Calculations on Ni4ZnCdO8 [I-4] with r²SCAN (remark: doubtful: it includes the strain energy of another functional's geometry) yield an energy of mixing from Ni2ZnO4 and Ni2CdO4 in the I41/a structure of 10.52 meV/atom.